crystal & expt. & functional & remark & result \\
\hline
In0.25Ga0.75N/In0.0625Al0.9375N on GaN(0001) & - & HSE06 + spin-orbit coupling & - & electron barrier from the first layer into the second 1.64 eV; calculated first layer's gap 2.30 eV; calculated second layer's gap 4.72 eV \\
SrTiO$_3$/LaAl$_{0.25}$Sc$_{0.75}$O$_3$ heterostructure (substrate: LaAl$_{0.25}$Sc$_{0.75}$O$_3$(001)) & - & a dielectric-dependent hybrid + spin-orbit coupling & this method failed a lab check: barrier for electrons & electron barrier from the first layer into the second 2.63 eV \\
GaAs0.125Sb0.875/AlAs on In0.4375Ga0.5625As(110) & - & HSE06 + spin-orbit coupling & - & electron barrier from the first layer into the second 0.0846 eV; hole barrier from the first layer into the second 1.38 eV; calculated first layer's gap 0.387 eV; calculated second layer's gap 1.85 eV \\
Si$_{0.09375}$Ge$_{0.90625}$/Si$_{0.625}$Ge$_{0.375}$ heterostructure (substrate: Si$_{0.375}$Ge$_{0.625}$(001)) & - & HSE06 + spin-orbit coupling & - & electron barrier from the first layer into the second -0.400 eV; hole barrier from the first layer into the second 0.448 eV; calculated first layer's gap 0.802 eV; calculated second layer's gap 0.849 eV \\
In$_{0.9375}$Ga$_{0.0625}$As/In$_{0.25}$Al$_{0.75}$As$_{0.25}$Sb$_{0.75}$ heterostructure (substrate: In$_{0.625}$Al$_{0.375}$As(001)) & - & HSE06 + spin-orbit coupling & - & electron barrier from the first layer into the second 1.18 eV; hole barrier from the first layer into the second -0.296 eV; calculated first layer's gap 0.341 eV; calculated second layer's gap 1.23 eV \\
In0.3125Ga0.6875As0.25Sb0.75/AlAs0.125Sb0.875 on GaSb(001) & - & HSE06 + spin-orbit coupling & - & electron barrier from the first layer into the second 0.789 eV; hole barrier from the first layer into the second 0.406 eV; calculated first layer's gap 0.313 eV; calculated second layer's gap 1.51 eV \\
In$_{0.6875}$Ga$_{0.3125}$As$_{0.8125}$P$_{0.1875}$/In$_{0.25}$Al$_{0.6875}$Ga$_{0.0625}$As heterostructure (substrate: InP(001)) & - & HSE06 + spin-orbit coupling & - & electron barrier from the first layer into the second 0.798 eV; hole barrier from the first layer into the second 0.241 eV; calculated first layer's gap 0.660 eV; calculated second layer's gap 1.70 eV \\
In$_{0.625}$Ga$_{0.375}$Sb/In$_{0.5625}$Al$_{0.375}$Ga$_{0.0625}$Sb heterostructure (substrate: In$_{0.25}$Al$_{0.75}$Sb(001)) & - & HSE06 + spin-orbit coupling & - & electron barrier from the first layer into the second 0.458 eV; hole barrier from the first layer into the second 0.175 eV; calculated first layer's gap 0.177 eV; calculated second layer's gap 0.810 eV \\
In0.75Ga0.25As/AlAs0.5625Sb0.4375 on InP(001) & - & HSE06 + spin-orbit coupling & - & electron barrier from the first layer into the second 0.961 eV; hole barrier from the first layer into the second 0.144 eV; calculated first layer's gap 0.448 eV; calculated second layer's gap 1.55 eV \\
Si$_{0.125}$Ge$_{0.875}$/Si$_{0.90625}$Ge$_{0.09375}$ heterostructure (substrate: Si(001)) & - & HSE06 + spin-orbit coupling & - & electron barrier from the first layer into the second -0.306 eV; hole barrier from the first layer into the second 0.818 eV; calculated first layer's gap 0.534 eV; calculated second layer's gap 1.05 eV \\
AlP/Al$_{0.5}$Ga$_{0.5}$As$_{0.75}$Sb$_{0.25}$ heterostructure (substrate: GaAs(001)) & - & HSE06 + spin-orbit coupling & - & electron barrier from the first layer into the second 0.650 eV; hole barrier from the first layer into the second -1.09 eV; calculated first layer's gap 1.89 eV; calculated second layer's gap 1.44 eV \\
β-Ga$_2$O$_3$/β-Al$_{0.75}$In$_{0.25}$GaO$_3$ heterostructure (substrate: β-Ga$_2$O$_3$($\bar{2}$01)) & - & a dielectric-dependent hybrid + spin-orbit coupling & - & electron barrier from the first layer into the second 0.544 eV; calculated first layer's gap 5.05 eV; calculated second layer's gap 5.53 eV \\
In$_{0.5625}$Ga$_{0.4375}$As/In$_{0.375}$Al$_{0.625}$As$_{0.9375}$Sb$_{0.0625}$ heterostructure (substrate: InP(001)) & - & HSE06 + spin-orbit coupling & - & electron barrier from the first layer into the second 0.662 eV; hole barrier from the first layer into the second 0.222 eV; calculated first layer's gap 0.601 eV; calculated second layer's gap 1.49 eV \\
Hg0.1875Mg0.8125S/MgS on Zn0.625Cd0.375Se(001) & - & HSE06 + spin-orbit coupling & - & electron barrier from the first layer into the second 0.834 eV; hole barrier from the first layer into the second 0.402 eV; calculated first layer's gap 3.10 eV; calculated second layer's gap 4.33 eV \\
In0.75Ga0.25As0.4375P0.5625/InP on InP(001) & - & HSE06 + spin-orbit coupling & - & electron barrier from the first layer into the second 0.156 eV; hole barrier from the first layer into the second 0.229 eV; calculated first layer's gap 0.999 eV; calculated second layer's gap 1.38 eV \\
InAs/Al0.625Ga0.375As0.3125Sb0.6875 on InP(001) & - & HSE06 + spin-orbit coupling & - & electron barrier from the first layer into the second 1.16 eV; hole barrier from the first layer into the second -0.197 eV; calculated first layer's gap 0.319 eV; calculated second layer's gap 1.28 eV \\
Si$_{0.125}$Ge$_{0.875}$/Si$_{0.625}$Ge$_{0.375}$ heterostructure (substrate: Si$_{0.375}$Ge$_{0.625}$(001)) & - & HSE06 + spin-orbit coupling & - & electron barrier from the first layer into the second -0.399 eV; hole barrier from the first layer into the second 0.414 eV; calculated first layer's gap 0.834 eV; calculated second layer's gap 0.849 eV \\
ZnSe/MgS heterostructure (substrate: GaAs(001)) & - & HSE06 + spin-orbit coupling & - & electron barrier from the first layer into the second 0.582 eV; hole barrier from the first layer into the second 1.63 eV; calculated first layer's gap 2.32 eV; calculated second layer's gap 4.53 eV \\
GaAs/AlAs heterostructure (substrate: In$_{0.25}$Ga$_{0.75}$As(001)) & the interface of GaAs with AlAs: conduction band offset = 0.29 eV (AlAs's edge is the higher, 300 K), valence band offset = 0.44 eV (in size, photoemission) & HSE06 + spin-orbit coupling & - & electron barrier from the first layer into the second 0.215 eV; hole barrier from the first layer into the second 0.600 eV; calculated first layer's gap 1.03 eV; calculated second layer's gap 1.84 eV \\
In$_{0.5625}$Al$_{0.0625}$Ga$_{0.375}$As/In$_{0.5625}$Al$_{0.4375}$P heterostructure (substrate: InP(001)) & - & HSE06 + spin-orbit coupling & - & electron barrier from the first layer into the second 0.651 eV; hole barrier from the first layer into the second 0.496 eV; calculated first layer's gap 0.691 eV; calculated second layer's gap 1.84 eV \\